Computed values

[HSE06 hybrid DFT] Li2Mg3CdSc2Te8 [C2] (remark: doubtful: it includes the strain energy of another functional's geometry): mixing energy relative to LiCd2ScTe4 and LiMg2ScTe4 in the I-42m structure = 0.045 meV atom⁻¹
[MACE-MPA-0 (machine-learned potential)] Zr3TiAs4(11-20) surface [P3m1], 7.5 Å thick: surface energy per unit area = 1.28 J/m2
[SevenNet-0 (machine-learned potential)] inverse perovskite Ba3PbO: G_VRH = 15.87 GPa, Hill-averaged Young's modulus = 42.52 GPa, single-crystal elastic constant C11 = 62.37 GPa, single-crystal elastic constant C12 = 35.20 GPa, single-crystal elastic constant C44 = 17.59 GPa, isotropic Poisson ratio (VRH) = 0.340
[PET-OMat-S (machine-learned potential)] WPt2(001) surface [Cmcm], 4.5 Å thick: surface energy per unit area = 1.81 J/m2
[BLYP] Ba2Ag6In [P-3m1]: density of electronic states g(E) within roughly 0.2 eV on either side of the Fermi level = 0.441 states/eV per atom
[DFT-LDA] YCo4Sn6(001) surface [I-42m], 9.3 Å thick: workfunction = 4.85 eV
[r2SCAN meta-GGA] MoSi2-type Ti2Pd [I4/mmm], Ir atom occupying a Ti lattice site, 1-in-18 replacement: a-axis length = 3.100 Å, lattice parameter c = 9.910 Å, average distance from the dopant site to its 14 nearest neighbors = 2.959 Å, relative change in mean atomic volume = -0.366 %
[HISS] CaMg2P2O8(10-11) surface [P-3], 3.8 Å thick (remark: doubtful: it includes the strain energy of another functional's geometry): surface energy per unit area = 0.56 J/m2
[DFT (PBEsol)] CaBiS2Cl [C2/m], Ge substituting for Bi, 1 in 6: computed max. energy gap near EF = 1.178 eV, computed electronic gap between occupied and empty levels = 0.240 eV
[r2SCAN meta-GGA] A15 V3Au, Li atom occupying an Au lattice site, 1-in-8 replacement: density of electronic states g(E) within roughly 0.4 eV on either side of the Fermi level = 1.245 states/eV per atom
[r2SCAN meta-GGA] YScCu2O2Se2 [P4mm], Pb atom occupying an Y lattice site, 1-in-4 replacement: a-axis length = 3.806 Å, lattice parameter c = 8.843 Å, average distance from the dopant site to its 4 nearest neighbors = 2.419 Å, relative change in mean atomic volume = 2.759 %
[EV93] Ag7Al [I4/mmm], (100) surface, 6.1 Å film: workfunction = 3.67 eV
[BEEF-vdW] Nb5Ir4Zn [P4/mmm], neutral Ir monovacancy (site 2 of 2), 40 atoms per supercell: density of electronic states g(E) within roughly 0.4 eV on either side of the Fermi level = 0.838 states/eV per atom
[r2SCAN meta-GGA] CrPt6Ni [P4/mmm], neutral Cr monovacancy, pure-element reservoirs, 32-atom supercell: defect formation energy = 1.94 eV
[MACE-MPA-0+D3(BJ) (machine-learned potential)] Zn4SSe3 [P-43m], neutral Zn vacancy, 32-atom cell, from the pure elements: defect formation energy = 2.60 eV
[DFT (PBEsol)] Sc2Pt3Sn [P-3m1]: volume = 17.4 Å3/atom
[r²SCAN+SOC] D022 TaAl3 [I4/mmm], Au atom occupying a Ta lattice site, 1-in-9 replacement: substitution energy = 1.76 eV
[r²SCAN+rVV10] D4 AgSbTe2(110) surface, 15.0 Å thick (remark: doubtful: the k-mesh, or the interpolation on it, may be too coarse): workfunction = 4.36 eV
[HISS] MnVP2O8F2 [P-1]: computed max. energy gap near EF = 2.862 eV, computed electronic gap between occupied and empty levels = 2.862 eV, highest spin moment of any atom = 3.515 Bohr magnetons
[r2SCAN meta-GGA] TiCr2, (10-10) thin film, roughly 8 Å in thickness, outermost Cr sites occupied by Mn (remark: doubtful): density of electronic states g(E) within roughly 0.2 eV on either side of the Fermi level = 0.988 states/eV per atom, spin polarisation of the electronic states near the Fermi level = 1.51 %, highest spin moment of any atom = 3.386 Bohr magnetons
[PET-OMat-S (machine-learned potential)] Mg4AgCu [I422], (100) surface, 6.5 Å film: surface energy per unit area = 0.89 J/m2
[r²SCAN+SOC] Mg2NbIn [P4/mmm], Cd atom occupying an In lattice site, 1-in-8 replacement (remark: doubtful: it includes the strain energy of another functional's geometry): substitution energy = 0.47 eV
[PET-OMat-S (machine-learned potential)] Fe7Co2(0001) surface [P-3m1], 21.8 Å thick: surface energy per unit area = 2.84 J/m2
[DFT (PBEsol)] TaV5C4, (100) thin film, roughly 12 angstroms thick, using the ordered phase's crystallographic axes, outermost vanadium atoms replaced by tungsten: workfunction = 4.49 eV